Calculated properties

r²SCAN+rVV10 gives KCuHfTe3 (potassium copper hafnium telluride) (space group Cmcm, orthorhombic) a density of 6.43 g/cm³, an energy above competing phases of 5 meV/atom and a cohesive energy of 4.11 eV/atom.
HSE predicts that rock-salt BaTe (space group Fm-3m) has a calculated band gap of 2.35 eV.
r²SCAN gives a (0001)-oriented surface of MgAl2Ge2 (magnesium aluminum germanide) (space group P-3m1, trigonal) a work function of 2.82 eV.
HSE predicts that YAlN2 (yttrium aluminum nitride) (space group Pmc2_1, orthorhombic) has a calculated least direct gap of 3.31 eV, a density of 4.34 g/cm³ and an energy above competing phases of 231 meV/atom.
r²SCAN gives NiGe64 (nickel germanide) (space group R-3m, rhombohedral) a shear modulus of 53 GPa and a Young's modulus of 128 GPa.
r²SCAN gives Zr3N (zirconium nitride) (space group Cmcm, orthorhombic) a magnetic moment of 0.00 μB per atom.
r²SCAN predicts that Ag3BiSe4 (space group C2/m) has an energy of the cheapest swap of two unlike atoms of 0.50 eV.
r²SCAN gives CsAlTe3 (cesium aluminum telluride) (space group P2_1/c, monoclinic) a formation energy of -0.81 eV per atom.
r²SCAN+rVV10 predicts that In36IrTe18Se17 (space group P3m1, trigonal) has a density of 5.83 g/cm³, an energy above competing phases of 51 meV/atom, a cohesive energy of 3.18 eV/atom and a states at Fermi level of 0.09 per eV per atom.
HSE predicts that double perovskite Cs2NaScBr6 has a calculated band gap of 4.54 eV.
r²SCAN predicts that a neutral vacant O site in DyNbO4 (dysprosium niobium oxide) (space group I4_1/a, tetragonal) (μ_O at the O-rich limit) has a formation energy of 6.28 eV.
GGA-PBEsol gives Hf2Ti2N3 (hafnium titanium nitride) (space group C2/m, monoclinic) a formation energy of -1.74 eV per atom.
HSE gives PbMgF4 (space group Cmc21) a calculated least direct gap of 6.49 eV.
HSE predicts that B1 BaSe has a calculated least direct gap of 3.04 eV and a calculated band gap with spin-orbit coupling of 2.66 eV. In experiments on BaSe (Fm-3m), the smallest direct gap is 3.66 eV (NaCl structure, 2 K, at X) and the band gap is 3.42 eV (NaCl structure, 2 K, indirect, X-Gamma).
r²SCAN predicts that Y2PtGe (yttrium platinum germanide) (space group P2_1/m, monoclinic) has a shear modulus of 48 GPa and a Young's modulus of 122 GPa.
HSE gives SrCu2GeSe4 (space group Ama2, orthorhombic) a complexity factor of the holes in HSE06 of 2.3, a hole mass in HSE06, in the lightest direction of 0.39 mₑ, a hole mass in HSE06, in the heaviest direction of 3.05 mₑ, a least vertical distance from the holes' band to the next, near its edge, in HSE06 of 0.11 eV, an assured complexity factor of the holes in HSE06 of 0.5 and an assured density-of-states mass of the holes in HSE06 of 0.89 mₑ.